{"formula": "hydroxylated monoclinic ZrO2(-111), with 4.5 bridging OH per nm²", "case": "reaction O-H* + HfCpCl3 → O-Hf(C5H5)Cl2* + HCl (HfCpCl3 = trichloro(cyclopentadienyl)hafnium), 1.33 nm² cell", "xc": "r2SCAN+rVV10", "remark": "an unconfirmed saddle", "lower bound on the imaginary frequency along the reaction coordinate at the transition state [1/cm]": 64}
{"formula": "glassy SrTiO3", "case": "reaction Ti-O + H2O → Ti-OH + H-O of one molecule with one Ti-O bond, at one 1.87 Å bond picked as typical, with the attacked Ti bonded to 4 O, and the leaving O to 2 Ti and 2 Sr at angles of 89°, 91° and 136° to the bond", "xc": "r2SCAN+rVV10", "remark": "a learned potential made the glass; other bonds change too", "ZPE(pre-reaction complex) − ZPE(free molecule) − ZPE(empty glass) [eV]": 0.09, "ZPE correction to the reaction energy (from the gas-phase molecule and pristine glass) [eV]": 0.11}
{"formula": "Bi2 Ir1", "sg": "P21/c", "case": "r2SCAN structure, axes b < a < c", "xc": "r2SCAN+SOC + Boltzmann transport with a constant mean free path", "remark": "the same calculation in r2SCAN missed its lab check; without dispersion, so weakly bound layers or chains may lie too far apart; its Fermi surface is small, so slight doping could change this greatly; so anisotropic that a polycrystal's value can lie far from the mean", "direction-averaged ordinary low-field Hall coefficient RH at 295 K (negative for electrons) [×10⁻¹⁰ m³/C]": 86.6}
{"formula": "amorphous SiO2 with 4.1 OH per nm²", "case": "bis(cyclopentadienyl)ruthenium adsorbed on a full inhibitor layer of trimethoxy(propyl)silane (bound by Si(nPr)(OMe)3 + H* → SiC5H13O2* + CH4O; 2.8 per nm²), less one molecule per cell,, 1.45 nm² cell, gas at 10 Pa", "xc": "transition-state theory on HSE06-D3(BJ)//r2SCAN+rVV10", "remark": "not checked against measurements; one patch of a glass that a learned potential made; the slab has a lower form; with estimated vibrations", "log10 of the equilibrium fractional coverage by the intact molecule at 250 °C, ignoring reactions": -6.0}
{"formula": "amorphous InGaZnO4 of low density (5.53 g/cm³)", "case": "O atom (bonded to 3 In; 3.44 Å from the defect) at interstitial H (charge -1; as a hydroxyl; nearest metals Ga at 2.4 Å, In at 2.8 Å, In at 2.8 Å, Ga at 2.9 Å and Zn at 2.9 Å)", "xc": "r²SCAN", "remark": "such values missed their lab check; a learned potential made the glass; it may ionize in a larger cell; metals trap two of the electrons, and in HSE06 such forms are almost never as stable as charge +1; includes a lasting rearrangement of the glass", "¹⁷O quadrupolar coupling constant C_Q [MHz]": 4.82, "quadrupolar asymmetry parameter ηQ": 0.56}
{"formula": "amorphous In-Ga-O with In:Ga = 1:5", "case": "Ga atom (bonded to 4 O; 3.18 Å from the defect) at interstitial H (charge -1; as H on metal; nearest metals Ga at 1.6 Å, Ga at 2.0 Å, Ga at 2.4 Å, In at 3.1 Å and Ga at 3.2 Å)", "xc": "r²SCAN", "remark": "not checked against measurements; a learned potential made the glass; usually not the lowest form at this charge; without the cell's charged background, about 0.2 eV higher per unit of positive charge; with the core hole its sign may differ", "initial-state Ga 1s core-level binding energy shift relative to the Ga average in the defect-free film [eV]": -0.05, "initial-state Ga 1s core-level shift (CLS) from the same atom's binding energy in the pristine structure [eV]": 0.02}
{"formula": "the aqueous conversion of [Ba(C4H4O6)(H2O)7] (distorted bicapped square antiprismatic, singlet, ligand bound by 2 alcohol OH and 1 carboxyl O, protonated at coordinated alcohol O ×2) to [Ba(C4H4O6)(H2O)5] (dodecahedral, singlet, ligand bound by 2 alcohol OH and 1 carboxyl O, protonated at coordinated alcohol O ×2)", "case": "balanced by liquid water; ligand, in any protonation state: L-tartrate", "xc": "LC-ωPBE-D3(BJ)/SMD//B3LYP-D4 with no outer waters", "remark": "not checked against measurements", "standard Gibbs free energy change at 25 °C [kJ/mol]": -29.3}
{"formula": "*CH2C(C)CHO → *CH2C(C)CO + *H over Ru(10-15)", "xc": "optB88-vdW//rev-vdW-DF2", "remark": "not checked against measurements", "reaction energy E_rxn, non-interacting separate adsorbates [eV]": -0.05}
{"formula": "gas-phase dissociative electron attachment e⁻ + ZrMe → Zr + CH3⁻", "xc": "r2SCAN-D4//ωB97X-D3(BJ)", "remark": "not checked against measurements; a ground state's spin is unsure; an atom's spin-orbit lowering may be too small", "thermodynamic energy threshold E_thr at 0 K [eV]": 2.78}
{"formula": "silicon (Si)", "sg": "Fd-3m", "case": "ordered alloy with Bi substituting for 1 of 16 Si atoms, neutral Si15Bi cell of symmetry F-43m, in shear on (111) along [11-2], other stresses relaxed", "xc": "r²SCAN", "d(Si–Bi) of the most stretched bond at shear strain γ = 0% [Å]": 2.620, "d(Si–Bi) of the most stretched bond at shear strain γ = 1.4% [Å]": 2.622, "d(Si–Bi) of the most stretched bond at shear strain γ = 3.5% [Å]": 2.626, "d(Si–Bi) of the most stretched bond at shear strain γ = 7% [Å]": 2.630, "d(Si–Bi) of the most stretched bond at shear strain γ = 10.5% [Å]": 2.633, "d(Si–Bi) of the most stretched bond at shear strain γ = 14% [Å]": 2.638}
{"formula": "aminated (001)-oriented monoclinic HfO2 with surface densities of 3.8 nm⁻² for bridging NH2 and 3.8 nm⁻² for bridging OH", "case": "surface O atom (bonded to H and 2 Hf, and to Hf of the adsorbate; donating an H bond to O; 0.9 Å below the adsorbate-free surface's top heavy atom) beside the adsorbed product of the step N-H* + HfCl4 → N-HfCl3* + HCl, coverage 0.95 per nm²", "xc": "PBEsol ΔSCF on r2SCAN+rVV10 geometries", "remark": "its lab check passed, but had no case like this; the surface is metastable, as it has a lower form; the product may have lower forms", "BE(O 1s) relative to E_vac of the surface prior to adsorption (single-line experimental calibration) [eV]": 536.36, "O 1s CLS relative to the substrate component [eV]": 1.55}
{"formula": "alpha-silicon nitride", "case": "substitutional iron impurity at the silicon site, on the 6c site with 4 N neighbours at a mean 1.74 Å", "xc": "DD-RSH-CAM", "remark": "less sure for a partly filled d or f shell; a charge may not be stable; this method missed its lab check", "donor level (+1/0) above Ev [eV]": 0.53, "donor level (+1/0) below Ec [eV]": 6.72}
{"formula": "aluminum nitride (AlN)", "case": "substitutional phosphorus impurity at the nitrogen site, charge +1, spin 1/2, about C3v symmetry, nucleus: Al with 3 N at 1.85 Å and 1 P at 2.42 Å, 2.42 Å from the atom with the most spin", "xc": "PBEsol on HSE06 geometries", "remark": "the isotropic part lacks core polarization", "²⁷Al isotropic hyperfine coupling constant [MHz]": -14.3, "²⁷Al anisotropic hyperfine constant b (A∥ = a + 2b) [MHz]": 7.63}
{"formula": "the gas-phase reaction AlMe2(NEtMe) → AlMe2(NHMe) + C2H4", "xc": "ωB97M(2)//ωB97M-V", "remark": "not checked against measurements", "ΔH‡_298K for a single step [kJ/mol]": 297.1}
{"formula": "gas-phase dissociative ionization e⁻ + BF3(thf) → BF2(thf)⁺ + F + 2 e⁻", "case": "thf: tetrahydrofuran", "xc": "PBE0-D3(BJ)//ωB97X-D3(BJ)", "remark": "not checked against measurements", "thermodynamic energy threshold E_thr at 0 K [eV]": 11.88}
{"formula": "addition reaction MoO2I2 + CH3OH → MoO(CH3O)(OH)I2 in the gas phase", "xc": "r2SCAN-D4//ωB97X-D3(BJ)", "remark": "not checked against measurements", "enthalpy change from reactants to products at 298 K [kJ/mol]": -43.0}